DFT results

transition-state theory on optB88-vdW//r2SCAN+rVV10 predicts that the reaction [C2H3O2]* + Mo(cht)(CO)3 → [C2H3O2]Mo(cht)(CO)2* + CO (Mo(cht)(CO)3 = tricarbonyl(cycloheptatriene)molybdenum) at a full inhibitor layer of acetic acid (bound by AcOH + OH* → C2H3O2* + H2O; 3.4 per nm²) on a-SiO<sub>2</sub> (4.1 OH/nm²) (1.45 nm² slab cell, gas phase at 10 Pa) (remark: not checked against measurements; an unconfirmed saddle; one patch of a glass that a learned potential made; the slab has a lower form; with estimated vibrations) has a Arrhenius activation energy of the reaction from the adsorbed state (250 °C) of 1.52 eV, a log10 of the rate constant of the reaction from the adsorbed state in s⁻¹ (250 °C) of -1.5, a log10 of the reverse rate constant in s⁻¹ (250 °C) of 7.9 and a log10 of the reaction probability per collision (250 °C) of -11.3.